compound, space group, case, functional, remark, theoretical band gap Eg [eV], experiment
CaMg2Co, "Cmcm, No. 63", -, vdW-DF2, -, 0.00, -
Zn5HgSSe5, "R3, No. 146", on the lattice of Cd5HgSSe5, DFT (r2SCAN), -, 0.74, -
Hf5TaAg2, P-4m2, -2.4% uniaxial strain along [001], DFT (r2SCAN), -, 0.00, -
Fe3Pt2Ni5, "P3m1, No. 156", -, MVS, -, 0.00, -
Y8C2BiP3, Amm2, -, hybrid DFT (HSE06), -, 0.00, -
Ti6C5O, "C2/m, No. 12", -, DFT-PBEsol, -, 0.00, -
SnMoSe4, "Cm, No. 8", at 2 GPa, hybrid DFT (HSE06), -, 0.00, -
PbSnZnSe3, "Imm2, No. 44", -, DFT (LDA), -, 0.00, -
Co3AgAl4, "P4/mmm, No. 123", at 3 GPa, AM05, -, 0.00, -
Li2HgSiS3Se, "Cm, No. 8", Cm order with 67% unlike pairs, hybrid DFT (HSE06), -, 2.63, -
IrAgCuAl5, "P3m1, No. 156", -, hybrid DFT (HSE06), -, 0.00, -
SnTe2 (tin ditelluride), "P63mc, No. 186", -1% biaxial strain in the (0001) plane, hybrid DFT (HSE06), -, 0.00, -
Co3Ni5, "I-4m2, No. 119", on the lattice of Rh3Ni5, hybrid DFT (HSE06), -, 0.00, -
Sr4Bi2S, "I4/mmm, No. 139", -, r2SCAN0, -, 1.76, -
Th3P4-type La3S4, -, -, HISS, -, 0.00, -
MoAlO2, "R-3m, No. 166", at 8 GPa, rSCAN, -, 0.00, -
SrCd2H6, "C2/m, No. 12", -, hybrid DFT (HSE06), -, 2.62, -
MgInCl5, Immm, -, DFT-PBEsol, -, 1.90, -
TiCrNb2C4, "C2/m, No. 12", -, DFT (r2SCAN), -, 0.00, -
BaCdSeTe, "R3m, No. 160", on the lattice of BaSrSeTe, hybrid DFT (HSE06), -, 1.69, -
CoPtPd2Si5, P3m1, +3% uniaxial strain along [0001], hybrid DFT (HSE06), -, 0.00, -
KMnF3, I4/mcm, +3% uniaxial strain along [001], hybrid DFT (HSE06), not the ground state, 3.81, -
CsNa2CdF5, "Immm, No. 71", -, hybrid DFT (HSE06), -, 6.31, -
ordered BBr1.5I1.5, "Pm, No. 6", at 8 GPa, vdW-DF3-opt1, -, 1.76, -
CuTi2Te4, C2/m, -, hybrid DFT (HSE06), -, 0.00, -
BaCaTaNbO6, "F-43m, No. 216", +3% uniaxial strain along [001], SOGGA, -, 0.00, -
Mg5SnSe4Te2, "Pmm2, No. 25", -, DFT-PBEsol, -, 0.00, -
MgZn5S6, C222, on the lattice of MgCd5S6, r2SCANh, -, 2.60, -
SrCdYTaO6, "F-43m, No. 216", on the lattice of SrMgYTaO6, B3LYP, -, 3.40, -
La2O3, Pnma, -, hybrid DFT (HSE06), -, 3.86, "La2O3 (P-3m1): band gap = 6.0 eV (indirect, approximate)"
MoMnCl5, "C2/c, No. 15", -, hybrid DFT (HSE06), -, 2.63, -
C22H10Cl4N2, P-1, at 1.5 GPa, BEEF-vdW, -, 1.31, -